DFT results

crystal & symmetry & functional & result & observed \\
\hline
tetragonal BaHBr & P4/nmm, tetragonal & r2SCAN+rVV10 & density 4.85 g/cm³; energy relative to competing phases -50 meV atom⁻¹; cohesive energy of the solid 3.71 eV atom⁻¹ & density = 4.69 g/cm³ (PbFCl type) \\
rhombohedral mercury platinum telluride (HgPt$_3$Te$_2$) & R$\bar{3}$m, rhombohedral & r2SCAN+rVV10 & density 11.21 g/cm³; cohesive energy of the solid 4.06 eV atom⁻¹; Fermi-level density of states 0.654 per eV per atom & - \\
tetragonal intermetallic Rh$_2$TaSn & I4/mmm, tetragonal & DFT (r2SCAN) & density 13.06 g/cm³; energy relative to competing phases 80 meV atom⁻¹; cohesive energy of the solid 6.00 eV atom⁻¹; Fermi-level density of states 0.66 per eV per atom & - \\
cubic palladium antimonide (Pd$_3$Sb) & Fm$\bar{3}$m, cubic & DFT (r2SCAN) & density 11.26 g/cm³; energy relative to competing phases 57 meV atom⁻¹; cohesive energy of the solid 4.08 eV atom⁻¹; Fermi-level density of states 0.44 per eV per atom & - \\
monoclinic K$_2$AuOH & P2$_1$/m, monoclinic & DFT (r2SCAN) & density 4.20 g/cm³; energy relative to competing phases 30 meV atom⁻¹; cohesive energy of the solid 3.03 eV atom⁻¹ & - \\
hexagonal Zr$_3$P$_2$Te & P6$_3$/mmc, hexagonal & DFT (PBEsol) & density 6.50 g/cm³; Fermi-level density of states 0.58 per eV per atom & - \\
6R-CaGe$_2$ & - & DFT (r2SCAN) & density 4.39 g/cm³; energy relative to competing phases -52 meV atom⁻¹; cohesive energy of the solid 3.84 eV atom⁻¹; Fermi-level density of states 0.11 per eV per atom & - \\
tetragonal cesium lithium molybdenum oxide (CsLiMoO$_4$) & I$\bar{4}$, tetragonal & r2SCAN+rVV10 & density 3.58 g/cm³; energy relative to competing phases -11 meV atom⁻¹; cohesive energy of the solid 5.16 eV atom⁻¹ & - \\
tetragonal lithium magnesium platinum antimonide (LiMg$_2$Pt$_2$Sb$_2$) & P$\bar{4}$m2, tetragonal & DFT (r2SCAN) & density 8.80 g/cm³; energy relative to competing phases 35 meV atom⁻¹; cohesive energy of the solid 3.82 eV atom⁻¹; Fermi-level density of states 0.20 per eV per atom & - \\
rhombohedral intermetallic Cs$_6$TlPb$_8$ & R$\bar{3}$, rhombohedral & DFT (r2SCAN) & density 5.82 g/cm³; energy relative to competing phases 43 meV atom⁻¹; cohesive energy of the solid 2.23 eV atom⁻¹; Fermi-level density of states 0.11 per eV per atom & - \\
orthorhombic lithium strontium arsenide (LiSrAs) & Pnma, orthorhombic & r2SCAN+rVV10 & density 4.10 g/cm³; energy relative to competing phases -68 meV atom⁻¹; cohesive energy of the solid 3.43 eV atom⁻¹ & - \\
rhombohedral lithium fluoride (LiF$_3$) & R$\bar{3}$c, rhombohedral & DFT (r2SCAN) & density 2.55 g/cm³; energy relative to competing phases 306 meV atom⁻¹ & - \\